Simulation summary

Q: What does PBEsol on HSE06 geometries give for vanadium (V, which isn't a vacancy) on Si's site next to interstitial C in 4H-SiC (P63mc) (4H polytype, charge +1, spin 1, on the quasi-cubic site of Si, about C3v symmetry, nucleus: C with 4 Si at 1.85 to 1.89 Å, 3.89 Å from the atom with the most spin, mean of 6 alike) (remark: the ground state is unsure)?
A: The isotropic ¹³C hyperfine coupling a is 3.71 MHz, the axial ¹³C hyperfine coupling b (A∥ = a + 2b) is 0.85 MHz and the net spin on the atom (in its Voronoi cell) is 0.014 electrons.

Task: estimate the HSE result for an Al vacancy near the interface of SiO2 on the polar faces of Al0.25Ga0.75N (1.4 Å into the Al0.25Ga0.75N from interface 2, the N face, (000-1), of Al0.25Ga0.75N against SiO2, at a site bonded to 4 N) (remark: one site in one model; this method missed its lab check).
Answer: vertical level above valence band of Al0.25Ga0.75N (charge -1 to -2) 3.04 eV, relaxation energy after the vertical transition (charge -1 to -2) 0.93 eV, vertical level above valence band of Al0.25Ga0.75N (charge -2 to -1) 1.35 eV, relaxation energy after the vertical transition (charge -2 to -1) 0.76 eV and mass-weighted displacement ΔQ between the charge states (-1/-2) 3.4 amu^½ Å

Task: estimate the transition-state theory on PBEsol result for a single Pt adatom on bare MgO(100) (remark: the same calculation in r2SCAN+rVV10 missed its lab check on barriers; the prefactor is assumed, and may be tenfold off).
Answer: rate per path of hopping in the easiest direction (25 °C) 5.5e-05 s⁻¹, rate per path of hopping in the easiest direction (100 °C) 0.18 s⁻¹, rate per path of hopping in the easiest direction (250 °C) 2100 s⁻¹ and rate per path of hopping in the easiest direction (400 °C) 390000 s⁻¹

Task: estimate the harmonic transition-state theory on RPBE//rev-vdW-DF2 result for the reaction MoH2Cp2* → MoH2(cyclo[CCHCHCHCH])(Cp)* + H* on Mo/Si-terminated tetragonal MoSi2(110) (remark: an adsorbate's ring lies on the surface, and has nearly left its metal).
Answer: log10 of the backward rate constant in s⁻¹ (300 °C, per site at unit coverages) 2.5